Calculated properties

a model fitted to full electron-phonon transport (PBEsol, on bands fitted to HSE06's) run on spinel Al2CdSe4 finished: n-type PF_max (averaged over directions, model fitted to full electron-phonon matrix elements) = 5.3 μW/(cm K²)
a model fitted to full electron-phonon transport (PBEsol, on bands fitted to HSE06's) run on Ga2MgSiN4 (I-42m, #121) finished: n-type PF_max (averaged over directions, model fitted to full electron-phonon matrix elements) = 12 μW/(cm K²)
a model fitted to full electron-phonon transport (PBEsol, on bands fitted to HSE06's) run on CuZn2InSe4 (I-42m) finished: n-type PF_max (averaged over directions, model fitted to full electron-phonon matrix elements) = 11 μW/(cm K²)
a model fitted to full electron-phonon transport (PBEsol, on bands fitted to HSE06's) run on Li2Si2O5 (Ccc2, #37) finished: n-type PF_max (averaged over directions, model fitted to full electron-phonon matrix elements) = 4.4 μW/(cm K²)